Computed values

r²SCAN+U predicts that BiMnInO6 (P-31c) has an In 5s electron count per atom (filled states) of 0.5, a VBM-referenced center of mass of the occupied In 5s partial DOS of -5.13 eV, an In 5p electron count per atom (filled states) of 0.7, a VBM-referenced center of mass of the occupied In 5p partial DOS of -3.43 eV, an O 2p electron count per atom (filled states) of 4.9 and a VBM-referenced center of mass of the occupied O 2p partial DOS of -2.32 eV.